{"compound": "MnP-type PdSi", "space_group": "Pnma", "system": "(100) surface, 5.6 Å film", "method": "PBE", "electronic density of states near the Fermi level (within about 0.2 eV) [states/eV per atom]": 0.492}
{"compound": "(1 0 0)-oriented Mo₃W₂ surface", "space_group": "C2/m, #12", "system": "d_slab = 19.4 Å", "method": "WC", "electronic density of states near the Fermi level (within about 0.2 eV) [states/eV per atom]": 0.676}
{"compound": "(1 0 0)-oriented TiZrN surface", "space_group": "Pmn2₁, #31", "system": "d_slab = 4.8 Å", "method": "PBEsol", "electronic density of states near the Fermi level (within about 0.2 eV) [states/eV per atom]": 1.018}
{"compound": "NbTaN₂", "space_group": "P6̄m2, #187", "method": "PBEsol", "electronic density of states near the Fermi level (within about 0.2 eV) [states/eV per atom]": 0.189, "mean carrier speed at the Fermi energy [10⁵ m/s]": 4.621, "Voigt–Reuss–Hill shear modulus [GPa]": 221.9, "aggregate Young's modulus Y (VRH) [GPa]": 550.8, "stiffness matrix element C11 [GPa]": 652.7, "stiffness matrix element C12 [GPa]": 230.1}
{"compound": "NiPtSi₂", "space_group": "Pmc2₁, #26", "method": "PBE", "electronic density of states near the Fermi level (within about 0.2 eV) [states/eV per atom]": 0.240}
{"compound": "TiMoSi4", "space_group": "F222", "method": "PW91", "electronic density of states near the Fermi level (within about 0.2 eV) [states/eV per atom]": 0.357}
{"compound": "(0 1 0)-oriented MoW surface", "space_group": "Cmmm, #65", "system": "d_slab = 4.5 Å", "method": "PBE", "electronic density of states near the Fermi level (within about 0.2 eV) [states/eV per atom]": 1.004}
{"compound": "(1 1 0)-oriented Mo surface", "space_group": "Im3̄m, #229", "system": "d_slab = 8.9 Å", "method": "r2SCAN", "electronic density of states near the Fermi level (within about 0.2 eV) [states/eV per atom]": 0.857}
{"compound": "HfTiMo2Si4", "space_group": "C2/m", "method": "r2SCAN", "electronic density of states near the Fermi level (within about 0.2 eV) [states/eV per atom]": 0.230}
{"compound": "Zr₄HfN₅", "space_group": "Immm, #71", "method": "PBEsol", "electronic density of states near the Fermi level (within about 0.2 eV) [states/eV per atom]": 0.302}
{"compound": "TaMoS2Te2", "space_group": "Cm", "system": "sheet, 1 layer", "method": "LDA", "electronic density of states near the Fermi level (within about 0.2 eV) [states/eV per atom]": 0.621}
{"compound": "AlGaNi₂", "space_group": "Fm3̄m, #225", "method": "WC", "electronic density of states near the Fermi level (within about 0.2 eV) [states/eV per atom]": 0.422, "mean carrier speed at the Fermi energy [10⁵ m/s]": 7.181}
{"compound": "(0 1 0)-oriented FeMnP₂ surface", "space_group": "Pmn2₁, #31", "system": "d_slab = 15.5 Å", "method": "PBEsol", "electronic density of states near the Fermi level (within about 0.2 eV) [states/eV per atom]": 0.749, "spin polarization near the Fermi level [%]": -31.14, "maximum local spin moment [μB]": 1.799}
{"compound": "(0 0 1)-oriented Al₆Co surface", "space_group": "C2/m, #12", "system": "d_slab = 6.3 Å", "method": "r2SCAN", "electronic density of states near the Fermi level (within about 0.2 eV) [states/eV per atom]": 0.502}
{"compound": "alpha-PtTi", "method": "PBEsol", "electronic density of states near the Fermi level (within about 0.2 eV) [states/eV per atom]": 0.987, "mean carrier speed at the Fermi energy [10⁵ m/s]": 3.425}
{"compound": "WP2", "space_group": "Cmc21", "method": "r2SCAN", "electronic density of states near the Fermi level (within about 0.2 eV) [states/eV per atom]": 0.163}